Ti6PtGe2 (P-62m), (10-10) surface, film 12.4 angstroms in thickness
functional: GAM
remark: doubtful: it includes the strain energy of another functional's geometry
γ_surf: 2.44 J/m²